DFT results

Within r2SCAN+U, CoCrO3 in R-3 is found to have an elastic constant (C11) of 398 GPa, an elastic constant (C12) of 143 GPa, an elastic constant (C13) of 161 GPa, an elastic constant (C33) of 367 GPa, an elastic constant (C44) of 172 GPa and an elastic constant (C14) of -18.4 GPa.
La2Rh2Zn in P4/mbm was studied in r²SCAN, where its mean interband ε2 from 800 to 2500 nm equals 41.